{"formula": "WB6O12", "sg": "R-3", "case": "(02-21) surface", "xc": "r2SCAN", "ionization potential [eV]": 8.1}
{"formula": "Cu1 Li2 S4 V1", "sg": "P222", "xc": "r2SCAN", "density [g/cm3]": 2.30, "formation energy ΔE_cp relative to the most competing phases [meV per atom]": 11, "E_coh per atom [eV atom⁻¹]": 4.01}
{"formula": "Bi2 Hg1", "sg": "P3̄m1", "xc": "r²SCAN+rVV10", "plasma frequency along the a axis [eV]": 4.44, "intraband plasma frequency for b-axis polarisation [eV]": 4.44, "unscreened plasma frequency along c [eV]": 5.19, "intraband plasma frequency maximised over crystal directions [eV]": 5.19}
{"formula": "As1 O5 Ta1", "sg": "C2", "xc": "r²SCANh", "average volume per atom [A^3/atom]": 12}
{"formula": "B1 Nb6 Ta2", "sg": "Cmcm", "case": "(021) facet", "xc": "r2SCAN", "work function φ [eV]": 3.6}
{"formula": "Al3 Mn1 Sb3 Te2 Zn1", "sg": "R3m", "xc": "HSE06", "calculated VBM–CBM gap [eV]": 1.6}
{"formula": "W2ReC3", "sg": "P63/mmc", "xc": "Meep, on r²SCAN", "wire-grid polarizer extinction ratio at 365 nm [dB]": 36.4, "wire-grid polarizer transmittance at 365 nm [%]": 63}
{"formula": "O21 Sr9 W4", "sg": "R3̄c", "xc": "r2SCAN", "E_form [eV atom⁻¹]": -2.9}
{"formula": "O3 Pb1 Rb2", "sg": "Cmc2₁", "case": "carriers: electrons", "xc": "PBEsol, with HSE06's band energies", "mobility of electrons along the most favourable axis, calculated with full matrix elements [cm2/V·s]": 45, "electron mobility weighted by the density-of-states effective mass to the power 3/2 [cm2/V·s]": 12, "momentum relaxation time τ_m of electrons [fs]": 10, "magnitude of the thermoelectric power α for electron doping of 10¹⁸ cm⁻³ within that model [μV K⁻¹]": 370, "percentage of n-type resistivity due to acoustic-phonon scattering, rounded to the nearest 5% [%]": 5, "m*_DOS (electrons, HSE06 bands) [m_e]": 0.48}
{"formula": "Ga1 Gd3 O6", "sg": "Cmc2₁", "xc": "r2SCAN", "phonon mean free path at 50% cumulative lattice thermal conductivity at 300 K (BTE, r2SCAN) [nm]": 65.3, "r2SCAN BTE 4ph share of heat-carrying phonon scattering at T = 300 K [%]": 5.6, "lattice heat conductivity over linear thermal expansivity (λ_lat/α) at 300 K with the r2SCAN functional [MW/m]": 0.58}
{"formula": "Al1 Hf3 S6", "sg": "I4₁/amd", "xc": "r²SCAN+rVV10, for the best-conducting or the mean polarisation", "remark": "above a zero of ε1 at 0.98 eV that is too damped to count", "energy of the lowest-lying plasmon mode for the most conducting or the mean polarization [eV]": 20.30}
{"formula": "Ba1 Se2", "sg": "C222₁", "case": "temperature: 600, bands: hse06, carriers: electrons, doping: 19", "xc": "strained cells' levels (r²SCAN, without spin-orbit coupling)", "electron DP constant [eV]": 1.5}
{"formula": "fluorite-type PbF₂", "xc": "r²SCAN+rVV10", "bulk elastic modulus [GPa]": 81, "lab value": "bulk modulus = 61.1 GPa (cubic, 300 K)"}
{"formula": "Hf2Te3", "sg": "R3m", "xc": "a learned potential, on a structure that the potential relaxed and DFT didn't", "MLIP-relaxed volume (no DFT relaxation) [A^3/atom]": 28.26, "E_f (MLIP energy and geometry, not DFT-relaxed) [eV atom⁻¹]": -0.862, "MLP-predicted formation energy with respect to competing phases for a structure relaxed by the MLP only, without DFT [meV per atom]": 98}
{"formula": "Al1 In1 Mg1 O8 Zn4", "sg": "Pm", "xc": "r2SCAN", "modulus of elasticity in shear [GPa]": 54, "Young's modulus (Y) [GPa]": 146}
{"formula": "Ga1 Se3 W1", "sg": "P3", "xc": "r²SCAN+rVV10", "average volume per atom [A^3/atom]": 23}